amorphous phase of In-Ga-Zn-O with 5:1:6 cation stoichiometry, O atom (bonded to 2 In and 2 Zn; 2.82 Å from the defect) at interstitial H (charge -1; as H on metal; nearest metals Zn at 1.7 Å, Zn at 1.7 Å, Zn at 1.8 Å, In at 2.9 Å and Zn at 3.3 Å) | LAK on r²SCAN geometries (remark: such values missed their lab check; a learned potential made the glass; usually not the lowest form at this charge; includes a lasting rearrangement of the glass) | ¹⁷O C_Q -0.90 MHz
gaseous MnO2⁺, triplet, cation of: manganese dioxide | ωB97X-D3(BJ) (remark: a ground state's spin is unsure) | ZPE 0.164 eV
Ni3Si (trinickel silicide) (Pm-3m, #221), C bound to the Si vacancy, C adjacent to 4 Ni | r²SCAN | closest C-Ni contact 1.85 Å | off-centre distance of carbon from the closest ideal silicon site (vacated) 1.05 Å
isolated neutral Ar–Y atom pair, state: lowest found, energy reference: free atoms | scalar-relativistic r²SCAN (remark: not checked against measurements) | interatomic potential at 2 Å 3.751 eV | interatomic potential at 2.2 Å 1.853 eV | interatomic potential at 2.4 Å 0.912 eV | interatomic potential at 2.6 Å 0.473 eV | interatomic potential at 2.8 Å 0.265 eV | interatomic potential at 3 Å 0.158 eV
outward diffusion of H at the Ir(111) surface, 1.7 H atoms/nm², from its most stable site up to 2.15 Å deep to that on the surface, no tunneling | rev-vdW-DF2 + harmonic transition-state theory | base-10 logarithm of the rate constant in s⁻¹ at 200 °C 12.8 | base-10 logarithm of the rate constant in s⁻¹ at 300 °C 12.9 | base-10 logarithm of the rate constant in s⁻¹ at 400 °C 12.9
hydroxylated monoclinic ZrO2(-111), with 4.5 bridging OH per nm², Zr atom (in C6H18N3O3Zr; bonded to 3 N, and to 2 O of the surface) of the adsorbed product of the step O-Zr(NMe2)3* + O3 → O-Zr(NMe2)2(NMeCH2-OOOH)* (earlier: Zr(NMe2)4 binds at O-H and loses NMe2 as HNMe2), coverage 0.75 per nm² | HSE06 ΔSCF on r²SCAN+rVV10 geometries (remark: its lab check passed, but had no case like this; the product may have lower forms; less sure for a transition metal in a compound) | Zr 3d5/2 BE shift from the substrate signal -0.71 eV
bare ruthenium(0001), reaction CoCp(CO)2 → C7H4CoO2* + H* (by C-H scission; CoCp(CO)2 = dicarbonyl(cyclopentadienyl)cobalt) at a full inhibitor layer of acetylacetone (enol) (bound by Hacac → C5H7O2* + ½ H2; 2.5 per nm²), cell footprint 1.57 nm², gas pressure set to 10 Pa | transition-state theory on optB88-vdW//r²SCAN+rVV10 (remark: not checked against measurements; assumes that the H is carried off; the inhibitors move aside, over an unknown barrier; with estimated vibrations) | log10 of the net rate per site in s⁻¹ at 150 °C, for this reaction in the absence of competing ones -5.7 | log10 of the net rate per site in s⁻¹ at 250 °C, for this reaction in the absence of competing ones -4.9 | log10 of the net rate per site in s⁻¹ at 350 °C, for this reaction in the absence of competing ones -4.4
amorphous SiO2 with 4.1 OH per nm², reaction [C2H3O2]* + Hf(OiPr)4 → OiPr* + [C2H3O2]Hf(OiPr)3 (Hf(OiPr)4 = tetraisopropoxohafnium) at a full inhibitor layer of acetic acid (bound by AcOH + OH* → C2H3O2* + H2O; 3.4 per nm²), less one molecule per cell,, 1.45 nm² cell | r²SCAN+rVV10 (remark: an unconfirmed saddle; one patch of a glass that a learned potential made; the slab has a lower form) | TS Hf···O distance, shorter reacting contact 2.36 Å | reacting Hf-O distance at the transition state (longer of two) 3.53 Å | TS O···Si distance, shorter reacting contact 1.67 Å | reacting O-Si distance at the transition state (longer of two) 2.33 Å
CHNH(ads) → HCN(ads) + H(ads) on Si-terminated IrSi(011) (axes b < a < c) | RPBE//rev-vdW-DF2 | barrier height from the adsorbed reactant to the transition state 1.73 eV
amorphous phase of In-Ga-Zn-O with 1:1:4 cation stoichiometry, O atom (bonded to 1 In and 2 Zn; 3.59 Å from the defect) at interstitial H (charge +1; as a hydroxyl; nearest metals Ga at 2.4 Å, Zn at 2.6 Å, In at 2.6 Å, Ga at 3.1 Å and Ga at 3.5 Å) | HSE06 on r²SCAN geometries (remark: such values missed their lab check; a learned potential made the glass) | ¹⁷O C_Q 4.72 MHz
the reaction Al(CH3CH(CH2)CH3)2(CH3)* → Al(CH3CH(CH2)CH3)2* + CH3* on Al-terminated Al3Ta(110) | optB88-vdW//rev-vdW-DF2 (remark: the same calculation in rev-vdW-DF2 missed its lab check) | apparent activation energy relative to the gas-phase reactant -0.99 eV
*AlH(CH3)2Br → *Al(CH3)2Br + *H on the Al/Sc-terminated Al3Sc(111) facet | RPBE//rev-vdW-DF2 (remark: this method puts whole depositions too far uphill) | reaction energy with each species adsorbed separately -0.25 eV
(101) symmetric tilt grain boundary about the [010] axis in θ-CuAl2, with S replacing Al, segregant areal density 4.34 nm^-2 | PBEsol + Landauer transport (remark: the same calculation in r2SCAN missed its lab check on pure metals' clean boundaries; a lower structure of the clean boundary exists; may not be converged) | ΔRA relative to the clean boundary 0.661 fΩ m² | area-normalized resistance 1.30 fΩ m² | mean electron reflectivity 56.8 % | ballistic Landauer conductance per unit area 0.4371 ×10¹⁵ S/m²
gas-phase dissociative ionization e⁻ + HfCl3(OSiMe3) → HfCl3 + OSiMe3⁺ (rearranged) + 2 e⁻ | r²SCAN-D4//ωB97X-D3(BJ) (remark: not checked against measurements) | thermodynamic threshold (T = 0 K) 12.16 eV
amorphous indium gallium oxide with an atomic In:Ga ratio of 2:1, 108 O atoms, pristine, quenched model 1 | HSE06 on r²SCAN geometries (remark: such values missed their lab check; a learned potential made the glass) | avg. ¹⁷O QCC magnitude (C_Q, all sites) 4.07 MHz | mean abs(C_Q) of ¹⁷O (60 sites, O–metal CN = 3) 5.12 MHz | mean abs(C_Q) of ¹⁷O (48 sites, O–metal CN = 4) 2.76 MHz
c-boron monophosphide, Y(B), neutral, Y relaxed off-center, defect concentration 1 × 10²⁰ cm⁻³ | r²SCAN + T-matrix and Boltzmann transport (remark: this method missed its lab check; may not be converged in the phonon mesh) | LTC at 300 K with a 20 nm boundary MFP 23.8 W/mK | LTC at 300 K with a 100 nm boundary MFP 46.4 W/mK | LTC at 300 K with a 1000 nm boundary MFP 67.6 W/mK
Ta/N co-doped SrHfO3 perovskite (1 Ta replacing Hf and 1 N replacing O per 8 f.u.), stress-free P1 structure, lowest-energy arrangement identified | HSE06 on r²SCAN+rVV10 geometries (remark: not checked against measurements) | calculated energy gap 4.61 eV
perovskite (CaTiO3)_8 cell with Sc occupying 1 and Nb occupying 1 of the Ti positions, minimum-energy configuration among those sampled, fully optimized, P1 symmetry, a ≤ b ≤ c in pseudocubic notation | r²SCAN+rVV10 (remark: not checked against measurements; includes local shifts around the defects) | site-averaged Ti polar displacement δ_a 0.009 Å | mean polar off-centring of titanium along the b axis 0.007 Å | site-averaged Ti polar displacement δ_c 0.056 Å
electron-impact dissociative attachment of CF3CH=CHF gas producing CF3CCHF + H⁻, parent molecule: (E)-1,3,3,3-tetrafluoropropene | ωB97M-V//ωB97X-D3(BJ) (remark: not checked against measurements) | thermodynamic threshold (T = 0 K) 4.25 eV
amorphous phase of In-Ga-Zn-O with 1:3:6 cation stoichiometry, O atom (neighbours Ga at 1.84 Å (which has 4 O), Zn at 1.89 Å (3 O), In at 2.06 Å (5 O); 2.56 Å from the defect) at an O vacancy (charge +2; the missing O was bonded to 1 In and 3 Zn; nearest metals Zn at 2.2 Å, In at 2.4 Å, Zn at 2.8 Å, Ga at 3.0 Å and Zn at 3.0 Å) | HSE06 ΔSCF on r²SCAN geometries (remark: not checked against measurements; a learned potential made the glass; without the cell's charged background, about 0.2 eV higher per unit of positive charge) | oxygen 1s core-level binding energy minus its mean value in the film without defects 0.32 eV
GaAs (gallium monoarsenide) (F-43m, #216), (110) biaxial tension, equal in-plane strains, zero out-of-plane normal stress | r²SCAN | bond distance r_Ga–As (bond with the largest elongation, ε_biaxial = 0%) 2.455 Å | bond distance r_Ga–As (bond with the largest elongation, ε_biaxial = 0.8%) 2.470 Å | bond distance r_Ga–As (bond with the largest elongation, ε_biaxial = 2%) 2.493 Å | bond distance r_Ga–As (bond with the largest elongation, ε_biaxial = 4%) 2.535 Å | bond distance r_Ga–As (bond with the largest elongation, ε_biaxial = 6%) 2.579 Å | bond distance r_Ga–As (bond with the largest elongation, ε_biaxial = 8%) 2.626 Å
reaction TiCpCl3* → Ti(cyclo[CCHCHCHCH])Cl3* + H* on Al-terminated γ-TiAl(110) | harmonic transition-state theory on r²SCAN+rVV10//rev-vdW-DF2 (remark: the same calculation in rev-vdW-DF2 missed its lab check on barriers; the energy of spin polarization is rev-vdW-DF2's; the slab's lower magnetic state isn't used) | decadic logarithm of the forward rate coefficient in s⁻¹ at 200 °C 3.2 | decadic logarithm of the forward rate coefficient in s⁻¹ at 300 °C 4.8 | decadic logarithm of the forward rate coefficient in s⁻¹ at 400 °C 6.0 | log10(k_rev/s⁻¹) at 300 °C, per site at unit coverages -3.1 | log10 of the reaction probability per incident gas molecule at 300 °C -4.5
amorphous In-Ga oxide (In:Ga = 1:5), O atom (bonded to 1 In and 2 Ga; 3.51 Å from the defect) at interstitial H (charge -1; as a hydroxyl; nearest metals Ga at 2.5 Å, In at 2.6 Å, Ga at 2.7 Å, Ga at 3.0 Å and Ga at 3.1 Å) | r²SCAN (remark: not checked against measurements; a learned potential made the glass; metals trap two of the electrons, and in HSE06 such forms are almost never as stable as charge +1; without the cell's charged background, about 0.2 eV higher per unit of positive charge; with the core hole its sign may differ) | initial-state O 1s core-level binding energy shift relative to the O average in the defect-free film -0.40 eV | defect-induced initial-state shift in the O 1s binding energy of the same atom -0.15 eV
a-HfO2 between platinum (111) contacts, Pt atom (bonded to 12 Pt at 2.74 to 2.83 Å; 4.6 Å into the electrode from the electrode's outer plane) in a stack | LAK ΔSCF on r²SCAN geometries (remark: atoms' shifts narrowly missed their lab check; one small model of the interface; the stack has a lower, rebuilt form) | Pt 4f core-level shift relative to the mean binding energy inside the electrode 0.01 eV